Calculated properties

With r2SCAN+rVV10, we obtain for an unsupported 12-cation-layer HfO$_2$ (011) slab cleaved from the monoclinic P21/c phase (unpassivated) (remark: the same calculation in HSE06 missed its lab check; the k-mesh can miss a band edge) an ionization energy from the bulk VBM averaged over both surfaces of 6.36 eV.

Calculations on a free-standing ZrO$_2$ slab (parent phase: polar orthorhombic Pca21, orientation: (001), cation layers: 2) (polar along c, 2 O removed from each face per 27 Å² cell and 2 F added per O removed, polarity labels refer to the as-cut slab) with one-shot HSE06 on r2SCAN+rVV10 orbitals and geometries (remark: not checked against measurements; the film left that phase as it relaxed, and what it became depends on the search; the k-mesh can miss a band edge) yield an ionization potential of the positively poled surface of 8.74 eV, an IP on the negative side of the polarization of 8.75 eV, an E$_{ea}$ (positively polarised face) of 2.72 eV, an EA of the negatively polarized surface of 2.72 eV and a computed E$_{gap}$ (counting any surface states) of 6.02 eV.